Calculated properties

Ca2LaFeO6 (space group R-3, no. 148) was studied in r2SCAN meta-GGA (remark: not the ground state), where its maximum spin magnetic moment on a single atom equals 2.564 μ_B.
Ca2CoCuN2 (space group Pmmm, no. 47) was studied in r2SCAN meta-GGA, where its maximum spin magnetic moment on a single atom equals 1.445 μ_B.